First-principles data

With PET-OMat-S (machine-learned potential), we obtain for TiCo2Al3 (P4/mmm) a frequency of the lowest Γ-point optical mode (negative values denote imaginary frequencies) of 150.5 cm⁻¹. With DFT-r2SCAN, we obtain for ZrMg<sub>2</sub>O<sub>4</sub> (Pbam, orthorhombic) a frequency of the lowest Γ-point optical mode (negative values denote imaginary frequencies) of 46.81 cm⁻¹, an average ε<sub>∞</sub> of 3.561 and a zero-frequency electronic refractive index (directional average) of 1.887. With PET-OMat-S (machine-learned potential), we obtain for L12 Pt<sub>3</sub>Ti (Pm-3m, cubic) (at 12 GPa) a frequency of the lowest Γ-point optical mode (negative values denote imaginary frequencies) of 116.3 cm⁻¹. With DFT-r2SCAN, we obtain for Zn<sub>4</sub>S<sub>2</sub>SeTe (Pm, monoclinic) (-0.8% uniaxial strain along [100]) a frequency of the lowest Γ-point optical mode (negative values denote imaginary frequencies) of 49.06 cm⁻¹, an average ε<sub>∞</sub> of 6.254 and a zero-frequency electronic refractive index (directional average) of 2.501. Calculations on AuPS<sub>2</sub> (Cm, monoclinic) (+0.8% uniaxial strain along [001]) with PET-OMAD-S+D3(BJ) (machine-learned potential) yield a frequency of the lowest Γ-point optical mode (negative values denote imaginary frequencies) of 79.38 cm⁻¹. Calculations on Zn<sub>2</sub>Hg<sub>2</sub>CdSe<sub>5</sub> (I-4m2, tetragonal) (-2% biaxial strain in the (001) plane) with Stillinger-Weber (force field) yield a frequency of the lowest Γ-point optical mode (negative values denote imaginary frequencies) of 40.16 cm⁻¹. With MACE-MPA-0 (machine-learned potential), we obtain for Ta<sub>2</sub>LuLaO<sub>8</sub> (C2, monoclinic) a frequency of the lowest Γ-point optical mode (negative values denote imaginary frequencies) of 86.75 cm⁻¹. Calculations on χ-Co<sub>3</sub>W (-3% biaxial strain in the (0001) plane, other dimensions held) with DFT-r2SCAN yield a frequency of the lowest Γ-point optical mode (negative values denote imaginary frequencies) of 115.0 cm⁻¹. With MACE-MPA-0 (machine-learned potential), we obtain for InMg<sub>2</sub>PN<sub>4</sub> (Pmn2<sub>1</sub>, orthorhombic) a frequency of the lowest Γ-point optical mode (negative values denote imaginary frequencies) of 98.98 cm⁻¹. With DFT-r2SCAN, we obtain for Bi<sub>2</sub>AgAu<sub>3</sub> (I4/mmm, tetragonal) a frequency of the lowest Γ-point optical mode (negative values denote imaginary frequencies) of 15.85 cm⁻¹. With DFT-r2SCAN, we obtain for MgAl2O4 spinel (Fd-3m) (-0.8% uniaxial strain along [110]) a frequency of the lowest Γ-point optical mode (negative values denote imaginary frequencies) of 268.2 cm⁻¹, an average κ<sub>L</sub> at 300 K of 38.28 W m-1 K-1 and a direction-averaged lattice contribution to the thermal conductivity at 300 K with every element isotopically pure of 38.77 W m-1 K-1. In experiments on unstrained MgAl2O4 (spinel, Fd-3m), the thermal conductivity is 14.6 W/(m K) (300 K). With DFT (LDA), we obtain for CdMg3O4 (Cmmm) a frequency of the lowest Γ-point optical mode (negative values denote imaginary frequencies) of 152.8 cm⁻¹, an average ε<sub>∞</sub> of 3.844 and a zero-frequency electronic refractive index (directional average) of 1.960.